MgAu₆Zn₅ (space group C2/m), neutral interstitial N atom, pure-element reservoirs, 24-atom supercell / PET-OMAD-S (machine-learned potential) / formation energy: 2.04 eV
ordered Cd₀.₆Hg₀.₄Te (space group Cm) / LDA / calculated gap between filled and empty levels: 0.021 eV